Calculated properties

1. SrAs2S4 in P1, no. 1, (011) surface plane: r²SCAN+rVV10 E_surf 0.33 J/m2